Relaxed structures from a DFT study of Ca at the Σ5 (210)[001] symmetric tilt grain boundary in bcc Mo

They can include metastable forms and reference structures, such as a clean host or a free molecule. Learned potentials proposed many of the starting structures, and made any amorphous part.

A periodic cell (1 Ca and 145 Mo atoms), relaxed in r2SCAN with the first 21 atoms held:
146
Lattice="12.6031 0 0 0 7.0453 0 0 0 26.1918" pbc="T T T"
Mo 9.452 1.679 0
Mo 4.401 1.765 0.131
Mo 6.965 1.769 0.29
Mo 2.405 4.184 1.033
Mo 5.536 4.225 1.046
Mo 8.645 4.182 1.039
Mo 11.814 4.15 1.012
Mo 0.781 6.439 1.406
Mo 10.29 6.401 1.434
Mo 7.126 6.347 1.508
Mo 3.927 6.376 1.476
Mo 11.779 6.347 24.684
Mo 2.375 6.376 24.716
Mo 5.52 6.439 24.786
Mo 8.614 6.401 24.758
Mo 0.765 4.225 25.146
Mo 3.897 4.184 25.158
Mo 7.091 4.15 25.18
Mo 10.26 4.182 25.152
Mo 11.94 1.769 25.902
Mo 1.901 1.765 26.061
Mo 11.821 1.419 2.276
Mo 2.434 1.404 2.366
Mo 8.661 1.389 2.449
Mo 5.534 1.391 2.491
Mo 0.816 3.521 3.018
Mo 10.242 3.521 3.032
Mo 3.978 3.536 3.066
Mo 7.096 3.528 3.083
Mo 2.381 5.664 3.708
Mo 5.531 5.654 3.739
Mo 8.685 5.654 3.73
Mo 11.838 5.663 3.655
Mo 0.803 0.691 4.396
Mo 3.951 0.693 4.441
Mo 10.269 0.685 4.415
Mo 7.105 0.692 4.457
Mo 2.38 2.823 5.136
Mo 11.833 2.83 5.106
Mo 5.529 2.841 5.199
Mo 8.681 2.822 5.165
Mo 0.808 4.927 5.791
Mo 3.956 4.938 5.844
Mo 10.259 4.925 5.801
Mo 7.105 4.938 5.856
Mo 11.835 7.041 6.496
Mo 2.374 0.001 6.551
Mo 5.528 0 6.579
Mo 8.688 7.043 6.57
Mo 0.805 2.11 7.205
Mo 10.257 2.107 7.217
Mo 3.949 2.108 7.269
Mo 7.107 2.108 7.28
Mo 2.388 4.209 7.92
Mo 8.675 4.207 7.939
Mo 11.834 4.214 7.904
Mo 5.531 4.222 7.984
Mo 0.846 6.363 8.572
Mo 10.212 6.361 8.58
Mo 3.976 6.347 8.673
Mo 7.084 6.347 8.683
Mo 11.831 1.404 9.328
Mo 2.375 1.405 9.392
Mo 5.528 1.377 9.429
Mo 8.681 1.402 9.406
Mo 0.816 3.471 9.977
Mo 3.953 3.513 10.048
Mo 10.234 3.463 9.986
Mo 7.096 3.513 10.057
Mo 2.384 5.643 10.653
Mo 8.67 5.639 10.687
Ca 11.817 5.705 10.692
Mo 5.524 5.617 10.837
Mo 4.014 0.64 11.679
Mo 7.038 0.622 11.694
Mo 10.09 0.75 11.724
Mo 0.956 0.761 11.706
Mo 11.829 2.773 12.057
Mo 2.353 2.888 12.072
Mo 5.518 2.909 12.094
Mo 8.691 2.874 12.079
Mo 0.611 5.277 12.934
Mo 10.53 5.256 13.003
Mo 3.056 5.418 13.145
Mo 8.075 5.362 13.188
Mo 5.553 5.289 13.406
Mo 0.8 2.92 14.131
Mo 3.959 2.878 14.15
Mo 10.205 2.901 14.147
Mo 7.061 2.853 14.159
Mo 11.816 0.637 14.514
Mo 2.33 0.688 14.551
Mo 5.495 0.708 14.61
Mo 8.675 0.682 14.57
Mo 0.816 5.644 15.408
Mo 10.178 5.644 15.45
Mo 3.939 5.663 15.576
Mo 7.071 5.665 15.587
Mo 11.8 3.531 16.146
Mo 2.372 3.518 16.169
Mo 5.504 3.526 16.203
Mo 8.625 3.511 16.186
Mo 0.765 1.387 16.777
Mo 3.925 1.4 16.836
Mo 10.227 1.384 16.796
Mo 7.072 1.397 16.85
Mo 2.343 6.365 17.538
Mo 11.8 6.362 17.523
Mo 5.5 6.358 17.577
Mo 8.65 6.36 17.556
Mo 0.773 4.225 18.222
Mo 10.225 4.223 18.237
Mo 3.928 4.222 18.288
Mo 7.074 4.218 18.304
Mo 2.348 2.117 18.936
Mo 11.797 2.118 18.919
Mo 5.499 2.109 18.97
Mo 8.647 2.112 18.952
Mo 0.771 0.007 19.617
Mo 10.22 0.005 19.632
Mo 3.922 0.008 19.672
Mo 7.076 0.006 19.692
Mo 11.799 4.947 20.338
Mo 2.347 4.947 20.357
Mo 5.5 4.939 20.392
Mo 8.65 4.941 20.375
Mo 0.768 2.84 21.002
Mo 10.221 2.837 21.023
Mo 3.92 2.837 21.063
Mo 7.071 2.834 21.089
Mo 11.796 0.699 21.73
Mo 2.351 0.699 21.753
Mo 5.498 0.697 21.796
Mo 8.638 0.695 21.774
Mo 0.771 5.658 22.454
Mo 3.924 5.666 22.501
Mo 7.071 5.671 22.533
Mo 10.221 5.66 22.471
Mo 2.327 3.536 23.128
Mo 11.812 3.53 23.106
Mo 5.491 3.526 23.171
Mo 8.664 3.531 23.152
Mo 0.766 1.387 23.713
Mo 10.241 1.397 23.742
Mo 3.869 1.408 23.826
Mo 7.085 1.422 23.92

A slab (1 Ca and 145 Mo atoms), relaxed in r2SCAN with the first 21 atoms held:
146
Lattice="12.6031 0 0 0 7.0453 0 0 0 38.36" pbc="T T F"
Mo 2.376 6.385 17.696
Mo 5.518 6.445 17.735
Mo 8.611 6.407 17.716
Mo 11.773 6.369 17.674
Mo 0.765 4.234 18.107
Mo 3.894 4.19 18.112
Mo 7.087 4.167 18.13
Mo 10.257 4.192 18.113
Mo 11.947 1.785 18.876
Mo 1.913 1.766 19.008
Mo 9.458 1.677 19.153
Mo 4.397 1.759 19.28
Mo 6.964 1.787 19.431
Mo 2.398 4.194 20.187
Mo 5.528 4.236 20.19
Mo 8.638 4.195 20.188
Mo 11.805 4.174 20.171
Mo 0.776 6.447 20.563
Mo 3.915 6.391 20.597
Mo 7.118 6.372 20.633
Mo 10.282 6.41 20.575
Mo 5.482 4.864 6.5
Mo 8.65 4.862 6.497
Mo 0.768 2.693 7.139
Mo 3.973 2.866 7.113
Mo 7.067 2.871 7.06
Mo 10.162 2.869 7.11
Mo 2.329 0.793 7.703
Mo 5.486 0.787 7.721
Mo 8.65 0.787 7.716
Mo 11.809 0.795 7.7
Mo 7.067 5.639 8.32
Mo 3.934 5.658 8.335
Mo 10.203 5.66 8.33
Mo 0.767 5.751 8.42
Mo 2.341 3.554 9.048
Mo 11.796 3.555 9.044
Mo 5.494 3.531 9.12
Mo 8.642 3.53 9.116
Mo 0.768 1.429 9.794
Mo 3.904 1.417 9.778
Mo 7.067 1.399 9.782
Mo 10.232 1.417 9.771
Mo 2.332 6.35 10.459
Mo 5.479 6.35 10.503
Mo 8.656 6.35 10.497
Mo 11.806 6.351 10.455
Mo 0.768 4.241 11.177
Mo 3.912 4.249 11.189
Mo 10.224 4.25 11.18
Mo 7.067 4.251 11.216
Mo 2.347 2.129 11.891
Mo 5.497 2.129 11.915
Mo 8.637 2.128 11.91
Mo 11.792 2.128 11.886
Mo 0.77 0.018 12.575
Mo 3.926 0.022 12.604
Mo 7.066 0.027 12.628
Mo 10.209 0.021 12.59
Mo 2.347 4.964 13.306
Mo 5.496 4.955 13.329
Mo 8.637 4.956 13.322
Mo 11.793 4.965 13.296
Mo 0.768 2.857 13.96
Mo 3.921 2.856 13.999
Mo 7.067 2.85 14.026
Mo 10.214 2.857 13.978
Mo 2.351 0.713 14.714
Mo 5.496 0.711 14.736
Mo 8.633 0.708 14.725
Mo 11.792 0.713 14.699
Mo 0.769 5.675 15.411
Mo 3.923 5.681 15.441
Mo 10.214 5.675 15.427
Mo 7.066 5.685 15.47
Mo 5.485 3.545 16.111
Mo 8.66 3.547 16.102
Mo 2.324 3.555 16.085
Mo 11.808 3.551 16.071
Mo 0.764 1.406 16.666
Mo 10.239 1.411 16.7
Mo 3.874 1.421 16.77
Mo 7.082 1.432 16.866
Mo 11.809 1.437 21.442
Mo 2.417 1.424 21.523
Mo 5.529 1.409 21.631
Mo 8.657 1.415 21.604
Mo 0.803 3.544 22.181
Mo 7.088 3.548 22.226
Mo 3.966 3.56 22.219
Mo 10.236 3.555 22.203
Mo 11.83 5.689 22.836
Mo 2.368 5.684 22.86
Mo 5.523 5.676 22.884
Mo 8.679 5.678 22.873
Mo 0.795 0.718 23.568
Mo 3.94 0.712 23.581
Mo 7.102 0.715 23.607
Mo 10.263 0.71 23.568
Mo 2.37 2.857 24.297
Mo 5.525 2.863 24.336
Mo 8.679 2.86 24.322
Mo 11.829 2.856 24.279
Mo 0.795 4.953 24.961
Mo 3.943 4.97 25.005
Mo 7.102 4.96 24.991
Mo 10.257 4.965 24.994
Mo 2.362 0.027 25.697
Mo 5.523 0.025 25.715
Mo 8.683 0.023 25.707
Mo 11.834 0.027 25.682
Mo 0.797 2.149 26.405
Mo 3.943 2.117 26.395
Mo 7.102 2.132 26.415
Mo 10.257 2.117 26.389
Mo 5.525 4.248 27.119
Mo 8.678 4.248 27.113
Mo 2.367 4.254 27.107
Mo 11.832 4.252 27.1
Mo 7.101 6.342 27.819
Mo 0.797 6.352 27.776
Mo 10.253 6.356 27.845
Mo 3.947 6.357 27.852
Mo 2.37 1.429 28.522
Mo 5.53 1.42 28.529
Mo 8.673 1.42 28.524
Mo 11.829 1.428 28.517
Mo 3.949 3.526 29.174
Mo 10.252 3.525 29.169
Mo 7.101 3.564 29.237
Mo 0.799 3.596 29.255
Mo 8.664 5.669 29.949
Mo 2.392 5.668 29.96
Mo 5.538 5.67 29.953
Mo 11.81 5.667 29.957
Mo 0.798 0.774 30.522
Mo 3.954 0.848 30.645
Mo 7.1 0.762 30.558
Mo 10.246 0.847 30.64
Mo 5.51 2.811 31.213
Mo 8.692 2.809 31.21
Mo 11.812 2.839 31.249
Mo 2.389 2.841 31.252
Mo 3.955 4.823 31.758
Mo 10.247 4.823 31.754
Ca 0.797 5.346 32.699

A slab (1 Ca and 145 Mo atoms), relaxed in r2SCAN with the first 21 atoms held:
146
Lattice="12.6031 0 0 0 7.0453 0 0 0 38.36" pbc="T T F"
Mo 2.376 6.385 17.696
Mo 5.518 6.445 17.735
Mo 8.611 6.407 17.716
Mo 11.773 6.369 17.674
Mo 0.765 4.234 18.107
Mo 3.894 4.19 18.112
Mo 7.087 4.167 18.13
Mo 10.257 4.192 18.113
Mo 11.947 1.785 18.876
Mo 1.913 1.766 19.008
Mo 9.458 1.677 19.153
Mo 4.397 1.759 19.28
Mo 6.964 1.787 19.431
Mo 2.398 4.194 20.187
Mo 5.528 4.236 20.19
Mo 8.638 4.195 20.188
Mo 11.805 4.174 20.171
Mo 0.776 6.447 20.563
Mo 3.915 6.391 20.597
Mo 7.118 6.372 20.633
Mo 10.282 6.41 20.575
Mo 5.482 4.867 6.5
Mo 8.651 4.866 6.497
Mo 0.768 2.697 7.139
Mo 3.973 2.87 7.113
Mo 7.068 2.875 7.06
Mo 10.162 2.872 7.109
Mo 2.329 0.797 7.702
Mo 5.486 0.791 7.721
Mo 8.651 0.79 7.716
Mo 11.81 0.798 7.699
Mo 7.067 5.643 8.32
Mo 3.934 5.661 8.335
Mo 10.203 5.663 8.33
Mo 0.768 5.754 8.42
Mo 2.341 3.557 9.048
Mo 11.797 3.558 9.044
Mo 5.494 3.534 9.12
Mo 8.642 3.534 9.116
Mo 0.768 1.432 9.794
Mo 3.905 1.42 9.778
Mo 7.068 1.402 9.782
Mo 10.232 1.421 9.771
Mo 2.332 6.353 10.459
Mo 5.48 6.353 10.503
Mo 8.656 6.353 10.497
Mo 11.807 6.354 10.455
Mo 0.768 4.244 11.177
Mo 3.912 4.252 11.189
Mo 7.067 4.254 11.216
Mo 10.225 4.252 11.18
Mo 2.347 2.131 11.891
Mo 5.497 2.132 11.915
Mo 8.637 2.131 11.91
Mo 11.792 2.131 11.886
Mo 0.77 0.02 12.575
Mo 3.926 0.024 12.604
Mo 7.066 0.029 12.628
Mo 10.209 0.023 12.59
Mo 2.347 4.966 13.306
Mo 5.496 4.956 13.329
Mo 8.638 4.957 13.322
Mo 11.793 4.967 13.296
Mo 0.768 2.859 13.96
Mo 3.921 2.857 13.999
Mo 7.067 2.852 14.026
Mo 10.214 2.859 13.978
Mo 2.351 0.714 14.714
Mo 5.496 0.712 14.736
Mo 8.633 0.71 14.724
Mo 11.792 0.714 14.699
Mo 0.769 5.676 15.411
Mo 3.924 5.682 15.441
Mo 10.214 5.676 15.427
Mo 7.066 5.686 15.47
Mo 5.486 3.546 16.11
Mo 8.66 3.548 16.102
Mo 2.324 3.555 16.085
Mo 11.808 3.552 16.071
Mo 0.764 1.407 16.666
Mo 10.239 1.412 16.7
Mo 3.875 1.421 16.77
Mo 7.083 1.433 16.865
Mo 11.808 1.436 21.441
Mo 2.415 1.421 21.52
Mo 5.527 1.407 21.63
Mo 8.657 1.413 21.603
Mo 0.8 3.546 22.188
Mo 3.966 3.554 22.213
Mo 7.088 3.55 22.229
Mo 10.234 3.551 22.194
Mo 11.829 5.687 22.834
Mo 2.367 5.681 22.853
Mo 5.519 5.675 22.882
Mo 8.679 5.678 22.876
Mo 0.793 0.711 23.562
Mo 3.939 0.711 23.585
Mo 7.1 0.713 23.6
Mo 10.262 0.712 23.572
Mo 2.368 2.854 24.293
Mo 5.52 2.862 24.333
Mo 8.678 2.854 24.323
Mo 11.826 2.854 24.28
Mo 0.793 4.954 24.971
Mo 3.942 4.961 24.989
Mo 7.1 4.963 25.001
Mo 10.255 4.958 24.98
Mo 2.364 0.025 25.687
Mo 5.518 0.021 25.711
Mo 8.683 0.018 25.713
Mo 11.828 0.021 25.684
Mo 0.794 2.128 26.385
Mo 3.94 2.125 26.395
Mo 7.1 2.127 26.41
Mo 10.252 2.134 26.406
Mo 2.364 4.249 27.095
Mo 5.528 4.247 27.123
Mo 8.677 4.243 27.112
Mo 11.815 4.248 27.108
Mo 0.78 6.349 27.798
Mo 3.951 6.346 27.824
Mo 7.107 6.349 27.83
Mo 10.242 6.349 27.815
Mo 2.366 1.403 28.525
Mo 5.533 1.417 28.524
Mo 8.672 1.431 28.498
Mo 11.816 1.429 28.517
Mo 0.797 3.531 29.172
Mo 3.944 3.525 29.185
Mo 7.094 3.549 29.242
Mo 10.24 3.57 29.272
Mo 8.649 5.728 29.874
Mo 2.394 5.644 29.97
Mo 5.516 5.661 29.969
Mo 11.845 5.661 29.965
Mo 0.793 0.795 30.587
Mo 3.962 0.792 30.592
Mo 7.101 0.761 30.602
Mo 10.235 0.792 30.561
Mo 8.658 2.67 31.171
Mo 2.37 2.851 31.246
Mo 5.479 2.854 31.191
Mo 11.854 2.854 31.255
Mo 0.781 4.799 31.8
Mo 3.939 4.867 31.797
Ca 10.107 5.291 32.597

A slab (1 Ca and 146 Mo atoms), relaxed in r2SCAN with the first 21 atoms held:
147
Lattice="12.6031 0 0 0 7.0453 0 0 0 38.36" pbc="T T F"
Mo 2.376 6.385 17.696
Mo 5.518 6.445 17.735
Mo 8.611 6.407 17.716
Mo 11.773 6.369 17.674
Mo 0.765 4.234 18.107
Mo 3.894 4.19 18.112
Mo 7.087 4.167 18.13
Mo 10.257 4.192 18.113
Mo 11.947 1.785 18.876
Mo 1.913 1.766 19.008
Mo 9.458 1.677 19.153
Mo 4.397 1.759 19.28
Mo 6.964 1.787 19.431
Mo 2.398 4.194 20.187
Mo 5.528 4.236 20.19
Mo 8.638 4.195 20.188
Mo 11.805 4.174 20.171
Mo 0.776 6.447 20.563
Mo 3.915 6.391 20.597
Mo 7.118 6.372 20.633
Mo 10.282 6.41 20.575
Ca 11.926 5.292 5.692
Mo 8.647 4.799 6.494
Mo 5.494 4.872 6.509
Mo 10.181 2.862 7.038
Mo 0.783 2.678 7.126
Mo 3.957 2.853 7.114
Mo 7.063 2.852 7.055
Mo 2.338 0.762 7.699
Mo 5.473 0.795 7.716
Mo 8.644 0.799 7.707
Mo 11.807 0.798 7.729
Mo 7.04 5.643 8.332
Mo 3.921 5.662 8.338
Mo 10.194 5.669 8.325
Mo 0.79 5.733 8.418
Mo 11.801 3.576 9.015
Mo 5.492 3.527 9.122
Mo 8.64 3.533 9.121
Mo 2.346 3.551 9.061
Mo 0.771 1.435 9.795
Mo 3.907 1.418 9.787
Mo 7.069 1.404 9.778
Mo 10.223 1.433 9.769
Mo 5.486 6.347 10.488
Mo 2.335 6.351 10.473
Mo 8.654 6.351 10.493
Mo 11.802 6.354 10.471
Mo 0.765 4.247 11.179
Mo 3.913 4.248 11.192
Mo 7.071 4.249 11.211
Mo 10.225 4.253 11.173
Mo 2.345 2.13 11.894
Mo 5.496 2.127 11.914
Mo 8.639 2.129 11.907
Mo 11.791 2.136 11.88
Mo 0.768 0.021 12.578
Mo 3.924 0.023 12.609
Mo 7.066 0.026 12.626
Mo 10.208 0.022 12.585
Mo 2.346 4.964 13.309
Mo 5.495 4.955 13.327
Mo 8.639 4.955 13.319
Mo 11.792 4.965 13.296
Mo 0.768 2.859 13.961
Mo 3.921 2.857 14.002
Mo 7.068 2.853 14.025
Mo 10.214 2.858 13.977
Mo 2.352 0.714 14.715
Mo 5.496 0.712 14.737
Mo 8.633 0.708 14.723
Mo 11.791 0.715 14.697
Mo 0.768 5.676 15.412
Mo 3.925 5.682 15.443
Mo 10.214 5.677 15.425
Mo 7.066 5.687 15.471
Mo 5.486 3.545 16.112
Mo 8.659 3.548 16.101
Mo 2.324 3.554 16.086
Mo 11.807 3.551 16.072
Mo 0.763 1.406 16.667
Mo 10.238 1.412 16.7
Mo 3.875 1.421 16.769
Mo 7.083 1.434 16.864
Mo 11.807 1.435 21.444
Mo 2.417 1.423 21.524
Mo 5.528 1.41 21.633
Mo 8.655 1.415 21.605
Mo 0.802 3.543 22.18
Mo 7.088 3.55 22.226
Mo 3.967 3.557 22.212
Mo 10.234 3.552 22.196
Mo 11.829 5.687 22.836
Mo 2.368 5.683 22.859
Mo 5.521 5.677 22.888
Mo 8.68 5.679 22.877
Mo 0.795 0.712 23.564
Mo 3.939 0.713 23.582
Mo 7.102 0.715 23.604
Mo 10.263 0.71 23.569
Mo 2.369 2.856 24.297
Mo 5.522 2.864 24.341
Mo 8.68 2.86 24.326
Mo 11.828 2.855 24.279
Mo 0.795 4.948 24.959
Mo 3.942 4.964 24.992
Mo 7.101 4.963 24.993
Mo 10.257 4.96 24.982
Mo 2.364 0.03 25.695
Mo 5.521 0.027 25.722
Mo 8.682 0.025 25.714
Mo 11.832 0.03 25.681
Mo 0.796 2.135 26.387
Mo 3.942 2.124 26.401
Mo 7.101 2.133 26.417
Mo 10.257 2.124 26.395
Mo 2.371 4.255 27.1
Mo 5.529 4.255 27.125
Mo 8.672 4.254 27.118
Mo 11.826 4.254 27.092
Mo 0.796 6.348 27.771
Mo 7.101 6.347 27.824
Mo 3.958 6.353 27.829
Mo 10.241 6.351 27.822
Mo 2.376 1.409 28.536
Mo 5.535 1.427 28.535
Mo 8.666 1.426 28.53
Mo 11.822 1.408 28.531
Mo 0.798 3.534 29.183
Mo 3.951 3.528 29.197
Mo 10.248 3.527 29.192
Mo 7.1 3.57 29.246
Mo 2.378 5.657 29.972
Mo 5.527 5.7 29.957
Mo 8.673 5.699 29.953
Mo 11.82 5.655 29.968
Mo 0.797 0.772 30.572
Mo 3.968 0.806 30.61
Mo 7.1 0.768 30.575
Mo 10.231 0.805 30.604
Mo 5.474 2.875 31.192
Mo 8.726 2.874 31.19
Mo 2.351 2.885 31.272
Mo 11.846 2.883 31.269
Mo 3.909 4.894 31.801
Mo 10.29 4.894 31.797
Mo 0.795 4.778 31.854

A slab (1 Ca and 145 Mo atoms), relaxed in r2SCAN with the first 21 atoms held:
146
Lattice="12.6031 0 0 0 7.0453 0 0 0 38.36" pbc="T T F"
Mo 2.376 6.385 17.696
Mo 5.518 6.445 17.735
Mo 8.611 6.407 17.716
Mo 11.773 6.369 17.674
Mo 0.765 4.234 18.107
Mo 3.894 4.19 18.112
Mo 7.087 4.167 18.13
Mo 10.257 4.192 18.113
Mo 11.947 1.785 18.876
Mo 1.913 1.766 19.008
Mo 9.458 1.677 19.153
Mo 4.397 1.759 19.28
Mo 6.964 1.787 19.431
Mo 2.398 4.194 20.187
Mo 5.528 4.236 20.19
Mo 8.638 4.195 20.188
Mo 11.805 4.174 20.171
Mo 0.776 6.447 20.563
Mo 3.915 6.391 20.597
Mo 7.118 6.372 20.633
Mo 10.282 6.41 20.575
Mo 5.481 4.864 6.5
Mo 8.651 4.862 6.497
Mo 0.768 2.693 7.139
Mo 3.972 2.866 7.113
Mo 7.068 2.87 7.06
Mo 10.162 2.868 7.109
Mo 2.329 0.793 7.702
Mo 5.486 0.787 7.721
Mo 8.65 0.786 7.716
Mo 11.809 0.794 7.699
Mo 7.067 5.639 8.32
Mo 3.933 5.658 8.335
Mo 10.203 5.659 8.33
Mo 0.767 5.75 8.42
Mo 2.341 3.553 9.048
Mo 11.796 3.555 9.044
Mo 5.494 3.531 9.12
Mo 8.642 3.53 9.116
Mo 0.768 1.429 9.794
Mo 3.904 1.417 9.777
Mo 7.067 1.398 9.782
Mo 10.232 1.417 9.771
Mo 2.332 6.35 10.459
Mo 5.479 6.35 10.503
Mo 8.656 6.35 10.497
Mo 11.806 6.35 10.455
Mo 0.768 4.241 11.176
Mo 3.912 4.249 11.189
Mo 10.225 4.249 11.18
Mo 7.067 4.251 11.216
Mo 2.347 2.129 11.891
Mo 5.497 2.129 11.915
Mo 8.637 2.128 11.91
Mo 11.792 2.128 11.886
Mo 0.77 0.018 12.575
Mo 3.926 0.022 12.603
Mo 7.066 0.027 12.628
Mo 10.209 0.021 12.59
Mo 2.347 4.964 13.306
Mo 5.496 4.955 13.329
Mo 8.637 4.955 13.322
Mo 11.793 4.964 13.295
Mo 0.768 2.857 13.96
Mo 3.921 2.855 13.999
Mo 7.067 2.851 14.027
Mo 10.214 2.857 13.978
Mo 2.351 0.713 14.714
Mo 5.496 0.711 14.736
Mo 8.633 0.708 14.725
Mo 11.792 0.712 14.699
Mo 0.769 5.675 15.411
Mo 3.924 5.681 15.441
Mo 10.214 5.675 15.427
Mo 7.066 5.685 15.47
Mo 5.486 3.545 16.11
Mo 8.66 3.546 16.102
Mo 2.324 3.555 16.086
Mo 11.808 3.551 16.071
Mo 0.764 1.406 16.666
Mo 10.239 1.411 16.7
Mo 3.874 1.421 16.77
Mo 7.082 1.432 16.865
Mo 11.809 1.436 21.437
Mo 2.417 1.423 21.518
Mo 5.529 1.408 21.634
Mo 8.655 1.413 21.606
Mo 0.803 3.545 22.183
Mo 3.969 3.556 22.211
Mo 7.088 3.552 22.232
Mo 10.233 3.552 22.194
Mo 11.828 5.689 22.829
Mo 2.37 5.685 22.854
Mo 5.524 5.675 22.891
Mo 8.678 5.677 22.88
Mo 0.795 0.711 23.555
Mo 3.943 0.717 23.59
Mo 7.102 0.714 23.609
Mo 10.259 0.714 23.578
Mo 2.37 2.854 24.285
Mo 5.527 2.856 24.344
Mo 8.675 2.852 24.329
Mo 11.828 2.852 24.267
Mo 0.796 4.954 24.954
Mo 3.944 4.96 24.986
Mo 7.102 4.964 25.007
Mo 10.256 4.955 24.975
Mo 2.367 0.029 25.685
Mo 5.529 0.026 25.733
Mo 8.676 0.025 25.726
Mo 11.829 0.028 25.671
Mo 0.797 2.137 26.369
Mo 3.951 2.127 26.412
Mo 7.102 2.128 26.443
Mo 10.248 2.126 26.406
Mo 5.537 4.243 27.108
Mo 8.665 4.242 27.101
Mo 2.375 4.253 27.083
Mo 11.824 4.251 27.075
Mo 0.797 6.363 27.758
Mo 3.951 6.356 27.805
Mo 10.249 6.354 27.797
Mo 7.1 6.365 27.889
Mo 2.37 1.411 28.523
Mo 11.828 1.41 28.518
Mo 5.532 1.435 28.576
Mo 8.67 1.434 28.57
Mo 0.798 3.543 29.161
Mo 3.943 3.553 29.189
Mo 10.257 3.552 29.183
Mo 7.1 3.537 29.286
Mo 2.354 5.666 29.95
Mo 5.434 5.658 29.867
Mo 8.766 5.657 29.862
Mo 11.846 5.664 29.946
Mo 0.799 0.79 30.561
Mo 3.961 0.814 30.578
Mo 10.238 0.814 30.572
Mo 11.866 2.888 31.25
Mo 5.411 3.023 31.198
Mo 8.79 3.021 31.195
Mo 2.333 2.889 31.251
Ca 7.102 0.35 31.78
Mo 3.908 4.96 31.786
Mo 10.291 4.96 31.781
Mo 0.796 4.772 31.856
